Computed values

crystal; system; method; remark; molecular adsorption energy (negative if bound) [eV]
bare Mo(110); "MoOCl4 adsorbed on a full inhibitor layer of trimethoxy(propyl)silane (bound by Si(nPr)(OMe)3 → SiC5H13O2* + CH2O* + ½ H2; 2.0 per nm²), less one molecule per cell,, 1.54 nm² cell"; optB88-vdW//r²SCAN+rVV10; "not checked against measurements; its electronic state is in doubt"; -6.20